Relaxed structures from a DFT study of Mg on Si's site at the Si core of the 90° Shockley partial in SiC (F-43m)

They can include metastable forms and reference structures, such as a clean host or a free molecule. Learned potentials proposed many of the starting structures, and made any amorphous part.

The defect in the dipole's cell (C288MgSi287), relaxed in r2SCAN:
576
Lattice="15.0888 -15.1411 0.0158 16.9147 15.1411 -0.0209 0 0 12.3218" pbc="T T T"
C 15.7 -12.922 0.017
Si 17.444 -12.268 0.019
C 12.053 -10.421 0.013
C 17.387 -10.387 0.013
Si 13.834 -9.781 0.013
Si 19.143 -9.727 0.008
C 8.446 -7.886 0.018
C 13.824 -7.887 0.007
Si 15.609 -7.254 0.005
C 20.926 -5.367 0.003
Si 22.701 -4.782 0.019
Si 6.659 -4.65 0.012
C 22.755 -2.895 0.02
C 27.853 -2.916 0.007
C 6.655 -2.693 0.01
Si 2.9 -2.185 0.019
C 2.636 -0.29 0.046
Si 0.81 0.332 0.012
C 27.265 2.155 0.007
C 5.595 2.267 0.014
Si 29.04 2.825 -0.003
C 12.83 4.725 -0.004
C 18.149 4.739 -0.003
C 23.546 4.683 0.029
Si 25.35 5.327 0.006
Si 14.603 5.358 -0.005
Si 19.949 5.363 0.003
C 14.628 7.242 0.002
C 9.353 7.258 -0.005
C 19.977 7.269 0.002
Si 11.103 7.853 0.015
Si 16.396 7.883 -0.002
Si 21.772 7.907 0.008
C 11.09 9.719 0.045
C 16.371 9.774 -0.004
C 21.771 9.83 -0.001
Si 12.832 10.354 0.004
Si 18.138 10.414 -0.005
C 18.052 12.307 -0.01
Si 14.477 12.907 -0.016
Si 5.74 0.549 0.058
Si 23.54 2.756 0.064
Si 24.526 -2.324 0.169
C 25.058 -0.5 0.607
C 26.593 -0.495 1.317
C 11.134 -7.899 1.549
C 16.49 -7.88 1.547
Si 12.933 -7.262 1.547
Si 23.541 -7.29 1.544
Si 18.262 -7.243 1.545
C 12.973 -5.362 1.543
C 18.292 -5.361 1.54
Si 9.393 -4.702 1.526
Si 14.777 -4.734 1.54
Si 20.068 -4.745 1.543
C 20.15 -2.861 1.534
C 9.461 -2.802 1.495
C 14.882 -2.841 1.536
Si 21.926 -2.269 1.549
Si 11.33 -2.188 1.52
Si 16.697 -2.205 1.53
C 22.17 -0.377 1.485
C 11.589 -0.299 1.501
C 16.923 -0.318 1.514
Si 13.417 0.329 1.514
Si 18.752 0.315 1.49
Si 30.175 0.311 1.516
Si 8.457 0.521 1.47
C 13.607 2.209 1.524
C 18.951 2.203 1.521
Si 15.398 2.844 1.526
Si 20.788 2.807 1.529
Si 10.152 2.892 1.534
C 15.479 4.731 1.534
C 20.842 4.713 1.54
C 26.242 4.662 1.54
C 10.191 4.755 1.528
Si 6.696 5.432 1.499
Si 11.959 5.356 1.536
Si 17.264 5.368 1.535
C 17.291 7.261 1.538
Si 13.74 7.862 1.544
Si 19.075 7.897 1.54
C 13.717 9.743 1.546
C 19.058 9.798 1.536
Si 15.466 10.392 1.536
Si 20.843 10.446 1.538
C 15.381 12.28 1.525
Si 17.12 12.932 1.528
C 16.895 14.824 1.526
C 13.048 -12.938 1.551
Si 14.806 -12.293 1.559
C 14.734 -10.406 1.554
C 20.011 -10.328 1.554
Si 11.131 -9.813 1.554
Si 16.501 -9.765 1.555
C 21.761 -7.846 1.559
Si 7.548 -7.235 1.56
C 23.544 -5.438 1.557
C 7.566 -5.297 1.553
Si 25.294 -4.839 1.622
C 3.868 -2.789 1.558
Si 26.969 -2.331 1.554
Si 5.673 -2.132 1.573
Si 3.442 0.393 1.592
C 3.211 2.258 1.577
Si 26.265 2.723 1.553
Si 4.931 2.962 1.569
Si 22.651 5.33 1.566
C 11.982 7.227 1.551
C 22.67 7.256 1.55
C 25.267 -2.994 1.714
C 5.408 -0.248 1.656
C 24.38 2.107 1.655
C 8.446 2.25 1.665
Si 23.919 0.232 1.867
C 9.044 -0.337 2.987
C 19.54 -0.33 3.047
C 29.283 -0.339 3.015
Si 21.336 0.271 3.013
Si 27.402 0.261 2.965
C 15.694 -12.924 3.106
Si 17.432 -12.267 3.125
C 12.048 -10.43 3.092
C 17.382 -10.388 3.103
Si 13.831 -9.786 3.092
Si 19.138 -9.736 3.097
C 8.444 -7.89 3.098
C 13.824 -7.892 3.086
C 19.123 -7.869 3.092
Si 10.244 -7.251 3.09
Si 15.608 -7.256 3.085
Si 20.889 -7.252 3.087
C 15.649 -5.367 3.079
C 20.899 -5.397 3.089
C 10.272 -5.333 3.083
Si 22.67 -4.841 3.088
Si 6.661 -4.65 3.102
Si 12.09 -4.718 3.082
Si 17.434 -4.731 3.079
C 22.678 -3.014 3.086
C 27.854 -2.906 3.101
C 12.173 -2.815 3.083
C 17.536 -2.844 3.071
C 6.663 -2.683 3.107
Si 2.887 -2.194 3.095
Si 8.607 -2.165 3.052
Si 14.021 -2.201 3.075
Si 19.326 -2.218 3.071
C 2.633 -0.303 3.106
C 14.237 -0.314 3.067
Si 0.818 0.33 3.083
Si 16.073 0.324 3.059
Si 10.824 0.353 3.073
C 11.013 2.229 3.069
C 16.266 2.21 3.062
C 21.652 2.159 3.091
C 27.239 2.159 3.066
C 5.796 2.38 3.102
Si 12.777 2.849 3.074
Si 18.073 2.842 3.063
Si 29.028 2.814 3.065
Si 7.563 2.974 3.08
C 12.835 4.728 3.077
C 18.15 4.736 3.072
C 23.542 4.681 3.128
C 7.561 4.82 3.059
Si 25.35 5.322 3.087
Si 9.329 5.391 3.067
Si 14.607 5.359 3.076
Si 19.95 5.359 3.079
C 9.335 7.248 3.077
C 14.628 7.242 3.081
C 19.977 7.266 3.079
Si 11.103 7.84 3.096
Si 16.395 7.882 3.078
Si 21.772 7.904 3.087
C 11.093 9.695 3.125
C 16.368 9.771 3.076
C 21.77 9.829 3.08
Si 12.829 10.353 3.092
Si 18.133 10.409 3.075
C 18.043 12.3 3.066
Si 14.471 12.914 3.057
Si 23.528 2.756 3.184
Si 24.359 -2.348 3.265
Si 6.002 0.549 3.275
C 23.844 -0.512 3.729
Si 8.096 0.525 4.328
C 22.302 -0.498 4.4
C 26.735 -0.384 4.549
C 13.029 -12.943 4.63
Si 14.795 -12.3 4.641
C 14.728 -10.411 4.636
C 20.016 -10.347 4.647
Si 11.148 -9.792 4.633
Si 16.495 -9.766 4.638
C 11.144 -7.89 4.626
C 16.484 -7.882 4.63
C 21.77 -7.866 4.627
Si 12.938 -7.258 4.624
Si 23.544 -7.284 4.634
Si 7.545 -7.242 4.64
Si 18.254 -7.244 4.628
C 12.979 -5.362 4.616
C 18.286 -5.366 4.623
C 23.545 -5.427 4.641
C 7.556 -5.313 4.638
Si 20.06 -4.755 4.623
Si 9.376 -4.691 4.633
Si 14.78 -4.732 4.616
C 20.135 -2.882 4.617
C 3.817 -2.831 4.631
C 9.414 -2.769 4.636
C 14.888 -2.842 4.607
Si 21.908 -2.325 4.607
Si 26.963 -2.276 4.631
Si 11.301 -2.17 4.64
Si 16.697 -2.202 4.608
Si 5.585 -2.15 4.643
C 16.919 -0.316 4.596
Si 13.42 0.337 4.625
Si 18.73 0.32 4.588
Si 30.153 0.306 4.576
C 3.239 2.236 4.642
C 13.635 2.215 4.609
C 18.939 2.209 4.606
C 8.428 2.331 4.599
Si 15.417 2.845 4.607
Si 20.768 2.821 4.615
Si 26.334 2.802 4.638
Si 10.188 2.904 4.604
C 15.487 4.733 4.614
C 20.834 4.721 4.624
C 26.276 4.706 4.623
C 10.208 4.767 4.607
Si 22.643 5.338 4.648
Si 6.688 5.417 4.604
Si 11.976 5.367 4.621
Si 17.268 5.365 4.614
C 11.985 7.233 4.634
C 17.289 7.256 4.617
C 22.664 7.256 4.631
Si 13.745 7.864 4.624
Si 19.069 7.886 4.62
C 13.72 9.74 4.625
C 19.042 9.781 4.615
Si 15.466 10.394 4.615
Si 20.821 10.42 4.619
C 15.378 12.285 4.603
Si 17.119 12.931 4.606
C 16.895 14.823 4.595
Si 25.302 -4.829 4.68
C 25.281 -2.976 4.738
C 5.163 -0.284 4.71
C 11.559 -0.283 4.661
Si 3.417 0.345 4.671
C 24.552 2.14 4.741
Si 4.959 2.931 4.651
Si 24.988 0.257 4.954
C 7.815 -0.301 5.991
Si 21.508 0.263 6.042
C 12.205 -2.838 6.143
Si 8.329 -2.156 6.105
Si 14.04 -2.202 6.147
Si 19.336 -2.211 6.145
C 14.293 -0.319 6.135
C 19.625 -0.329 6.091
C 29.363 -0.343 6.131
Si 16.089 0.325 6.134
Si 27.567 0.259 6.083
C 16.279 2.212 6.146
C 21.683 2.161 6.133
C 11.076 2.341 6.144
Si 18.076 2.845 6.147
Si 7.581 2.947 6.124
C 7.566 4.801 6.137
Si 9.336 5.388 6.149
Si 14.476 12.904 6.146
C 15.701 -12.927 6.181
Si 17.449 -12.278 6.19
C 12.05 -10.424 6.174
C 17.386 -10.392 6.178
Si 13.831 -9.782 6.174
Si 19.14 -9.733 6.178
C 8.445 -7.89 6.18
C 13.823 -7.889 6.166
C 19.131 -7.86 6.169
Si 10.247 -7.258 6.166
Si 15.606 -7.251 6.166
Si 20.903 -7.245 6.165
C 10.284 -5.352 6.152
C 15.647 -5.361 6.159
C 20.925 -5.37 6.165
Si 22.701 -4.785 6.18
Si 6.607 -4.704 6.177
Si 12.099 -4.729 6.154
Si 17.433 -4.726 6.159
C 22.755 -2.897 6.181
C 27.851 -2.919 6.168
C 6.532 -2.812 6.176
C 17.539 -2.837 6.15
Si 2.883 -2.195 6.182
C 2.622 -0.307 6.213
Si 0.813 0.324 6.177
Si 6.048 0.364 6.213
C 27.261 2.153 6.168
C 5.865 2.259 6.164
Si 23.538 2.755 6.225
Si 29.035 2.823 6.159
Si 12.825 2.896 6.151
C 18.15 4.736 6.156
C 23.545 4.681 6.189
C 12.864 4.762 6.16
Si 25.349 5.324 6.167
Si 14.625 5.377 6.158
Si 19.946 5.356 6.163
C 9.337 7.243 6.156
C 14.636 7.254 6.163
C 19.967 7.254 6.163
Si 11.101 7.849 6.177
Si 16.4 7.887 6.159
Si 21.756 7.885 6.169
C 11.084 9.713 6.205
C 16.368 9.775 6.157
C 21.736 9.787 6.161
Si 12.83 10.352 6.165
Si 18.132 10.409 6.156
C 18.039 12.299 6.151
Si 24.525 -2.326 6.33
Si 10.912 0.498 6.272
C 25.057 -0.501 6.768
Si 8.817 0.509 7.328
C 26.592 -0.497 7.479
C 9.428 -2.762 7.601
C 22.167 -0.377 7.645
C 8.446 2.32 7.609
C 13.044 -12.94 7.71
Si 14.801 -12.295 7.715
C 14.731 -10.407 7.713
C 20.024 -10.365 7.704
Si 11.13 -9.815 7.715
Si 16.497 -9.764 7.713
C 11.135 -7.903 7.707
C 16.486 -7.878 7.706
C 21.769 -7.872 7.699
Si 12.933 -7.265 7.706
Si 23.543 -7.293 7.712
Si 7.548 -7.238 7.722
Si 18.257 -7.239 7.705
C 12.977 -5.366 7.697
C 18.29 -5.358 7.699
C 23.542 -5.443 7.717
C 7.559 -5.306 7.71
Si 9.381 -4.683 7.665
Si 14.778 -4.732 7.698
Si 20.065 -4.741 7.701
C 20.148 -2.857 7.693
C 3.837 -2.812 7.724
C 14.889 -2.84 7.691
Si 21.924 -2.268 7.71
Si 26.969 -2.333 7.716
Si 11.351 -2.166 7.665
Si 16.701 -2.2 7.688
Si 5.624 -2.147 7.741
C 11.772 -0.315 7.702
C 16.935 -0.314 7.671
Si 13.509 0.326 7.691
Si 18.757 0.317 7.65
Si 30.174 0.309 7.678
Si 3.491 0.352 7.744
C 3.255 2.233 7.707
C 13.659 2.216 7.683
C 18.955 2.205 7.684
Si 26.263 2.722 7.715
Si 20.789 2.807 7.691
Si 4.983 2.905 7.7
Si 10.2 2.942 7.677
Si 15.428 2.85 7.689
C 15.494 4.737 7.697
C 20.842 4.712 7.702
C 26.24 4.661 7.702
C 10.215 4.793 7.696
Si 22.651 5.328 7.729
Si 6.691 5.411 7.683
Si 11.983 5.377 7.7
Si 17.271 5.37 7.697
C 11.988 7.241 7.714
C 17.292 7.261 7.7
C 22.668 7.251 7.711
Si 13.746 7.87 7.705
Si 19.072 7.892 7.701
C 13.718 9.748 7.708
C 19.048 9.789 7.699
Si 15.467 10.394 7.698
Si 20.828 10.431 7.7
C 15.379 12.279 7.688
Si 17.118 12.93 7.691
C 16.892 14.819 7.689
Si 25.293 -4.841 7.785
C 5.351 -0.259 7.813
C 24.378 2.107 7.817
C 25.266 -2.997 7.874
Si 23.917 0.232 8.028
C 9.125 -0.314 9.016
Si 27.402 0.261 9.126
Si 17.44 -12.273 9.249
C 17.384 -10.392 9.249
Si 19.142 -9.743 9.246
C 13.824 -7.892 9.246
C 19.124 -7.873 9.24
Si 15.607 -7.255 9.246
Si 20.89 -7.255 9.238
Si 10.245 -7.249 9.241
C 15.648 -5.365 9.239
C 20.899 -5.398 9.237
C 10.275 -5.331 9.221
Si 22.669 -4.841 9.25
Si 12.096 -4.725 9.232
Si 17.433 -4.729 9.24
C 22.677 -3.014 9.246
C 12.194 -2.83 9.222
C 17.535 -2.841 9.233
Si 14.04 -2.198 9.23
Si 19.326 -2.216 9.232
Si 8.635 -2.123 9.172
C 14.306 -0.315 9.244
C 19.54 -0.328 9.211
C 29.282 -0.339 9.177
Si 0.824 0.328 9.24
Si 10.886 0.338 9.191
Si 16.106 0.325 9.231
Si 21.336 0.272 9.175
C 11.044 2.229 9.192
C 16.278 2.213 9.232
C 27.239 2.159 9.227
Si 18.08 2.844 9.23
Si 29.028 2.814 9.225
Si 7.596 2.947 9.17
Si 12.794 2.85 9.215
C 12.844 4.732 9.237
C 18.154 4.738 9.236
C 7.569 4.808 9.208
Si 25.35 5.323 9.249
Si 9.331 5.395 9.236
Si 14.612 5.362 9.236
Si 19.953 5.361 9.242
C 14.631 7.244 9.242
C 9.335 7.252 9.242
C 19.979 7.268 9.241
Si 16.397 7.883 9.24
Si 21.775 7.907 9.247
C 16.368 9.772 9.238
C 21.774 9.832 9.239
Si 18.133 10.409 9.238
C 18.043 12.299 9.233
Si 14.471 12.914 9.22
C 15.698 -12.925 9.25
C 12.048 -10.429 9.253
Si 13.831 -9.786 9.251
C 8.445 -7.889 9.259
Si 6.667 -4.64 9.255
C 27.854 -2.905 9.264
C 6.671 -2.673 9.256
Si 2.887 -2.196 9.261
C 2.636 -0.306 9.264
C 21.652 2.16 9.255
C 5.831 2.34 9.251
Si 23.528 2.757 9.346
C 23.542 4.682 9.291
Si 11.103 7.842 9.261
C 11.094 9.697 9.289
Si 12.829 10.354 9.255
Si 24.359 -2.348 9.426
Si 6.072 0.501 9.412
C 23.844 -0.511 9.89
Si 8.235 0.518 10.413
C 22.302 -0.497 10.561
C 8.501 2.269 10.554
C 9.469 -2.791 10.746
C 26.735 -0.382 10.71
Si 30.155 0.308 10.737
Si 10.164 2.89 10.717
C 13.034 -12.941 10.787
Si 14.801 -12.299 10.793
C 14.73 -10.41 10.793
C 20.015 -10.337 10.788
Si 11.149 -9.79 10.793
Si 16.499 -9.768 10.791
C 11.144 -7.885 10.784
C 16.486 -7.883 10.787
C 21.763 -7.848 10.766
Si 12.939 -7.257 10.785
Si 23.542 -7.281 10.8
Si 7.55 -7.233 10.8
Si 18.258 -7.247 10.784
C 12.978 -5.362 10.776
C 18.287 -5.368 10.781
C 23.546 -5.422 10.802
C 7.571 -5.297 10.793
Si 20.062 -4.758 10.78
Si 25.303 -4.827 10.843
Si 9.395 -4.695 10.769
Si 14.78 -4.733 10.778
C 20.135 -2.883 10.776
C 3.849 -2.814 10.797
C 14.889 -2.843 10.773
Si 21.908 -2.325 10.768
Si 26.963 -2.274 10.793
Si 11.339 -2.193 10.765
Si 16.7 -2.202 10.774
Si 5.636 -2.134 10.804
C 11.616 -0.31 10.771
C 16.929 -0.316 10.774
Si 13.444 0.329 10.773
Si 18.735 0.32 10.759
Si 3.414 0.367 10.81
C 3.215 2.248 10.768
C 13.617 2.209 10.771
C 18.941 2.21 10.774
Si 15.406 2.845 10.772
Si 20.769 2.823 10.78
Si 26.336 2.803 10.8
Si 4.94 2.948 10.767
C 15.483 4.731 10.777
C 20.836 4.725 10.787
C 26.277 4.707 10.785
C 10.203 4.76 10.766
Si 22.645 5.343 10.811
Si 6.701 5.424 10.778
Si 11.963 5.36 10.778
Si 17.267 5.367 10.777
C 11.987 7.23 10.795
C 17.292 7.259 10.779
C 22.669 7.265 10.793
Si 13.744 7.861 10.784
Si 19.074 7.893 10.781
C 13.722 9.739 10.787
C 19.054 9.79 10.778
Si 15.467 10.395 10.777
Si 20.836 10.435 10.778
C 15.38 12.286 10.766
Si 17.121 12.934 10.768
C 16.897 14.826 10.754
C 25.282 -2.973 10.899
C 5.203 -0.282 10.866
C 24.553 2.141 10.902
Si 24.988 0.257 11.115
C 8.789 -0.251 12.162
Si 21.51 0.263 12.205
Si 27.568 0.261 12.244
Mg 7.567 2.915 12.248
C 19.133 -7.856 12.326
Si 10.248 -7.256 12.326
Si 20.909 -7.243 12.323
C 15.647 -5.364 12.322
C 10.285 -5.349 12.313
Si 12.101 -4.73 12.317
Si 17.435 -4.73 12.321
C 12.203 -2.837 12.31
C 17.539 -2.841 12.315
Si 14.036 -2.206 12.312
Si 19.337 -2.215 12.308
Si 8.562 -2.146 12.274
C 14.266 -0.321 12.311
C 19.628 -0.332 12.258
C 29.365 -0.34 12.291
Si 16.075 0.322 12.305
Si 10.786 0.384 12.269
C 10.967 2.24 12.294
C 16.263 2.21 12.312
C 21.685 2.161 12.296
Si 12.755 2.849 12.306
Si 18.069 2.846 12.311
C 7.55 4.952 12.302
Si 9.301 5.391 12.304
